{"compound": "3C-silicon carbide", "system": "(001) in-plane biaxial strain of +1.5%, no out-of-plane cell relaxation", "method": "GFN1-xTB (tight binding)", "hole mass (harmonic mean over directions) [m_e]": 0.891, "energy relative to the unstrained cell [meV/atom]": 7.252, "mean in-plane stress, positive in tension [GPa]": 6.662, "experimental value": "unstrained SiC (3C, F-43m): hole mass = 0.45 m_e"}
{"compound": "PbGeSi4N8", "space_group": "F-43m", "method": "DFT (PBEsol)", "density [g/cm³]": 6.242, "mean distance to the nearest neighbour [Å]": 1.904, "lattice constant a [Å]": 8.126, "mean distance from the Pb site to its 4 nearest neighbours [Å]": 2.042}
{"compound": "W2MoS5Se", "space_group": "Cm", "method": "PBE+D3(BJ)", "lattice constant a [Å]": 12.33, "lattice constant b [Å]": 3.178, "lattice constant c [Å]": 9.545, "density [g/cm³]": 7.299, "mean distance to the nearest neighbour [Å]": 2.416, "β of the conventional cell [°]": 121.3}
{"compound": "Mg3Al2O6", "space_group": "R3m", "method": "DFT (PBE)", "hole mass (harmonic mean over directions) [m_e]": 2.812}
{"compound": "Ta3Ti2C5", "space_group": "C2/m", "system": "+1.5% [010] uniaxial strain, lateral dimensions fixed", "method": "DFT (PBEsol)", "density of states within about 0.2 eV of the Fermi level [states/eV per atom]": 0.302, "energy relative to the unstrained cell [meV/atom]": 4.657, "uniaxial stress, positive in tension [GPa]": 10.00}
{"compound": "Hf2TiVN4", "space_group": "P4mm", "system": "at 8 GPa", "method": "CHGNet 0.3.0 (machine-learned potential)", "volume [Å³/atom]": 10}
{"compound": "TeSe2", "space_group": "P4_32_12", "method": "PET-OMAD-S (machine-learned potential)", "volume [Å³/atom]": 29}
{"compound": "Ca3ZnO4", "space_group": "Pm-3m", "method": "DFT (r2SCAN)", "volume [Å³/atom]": 13}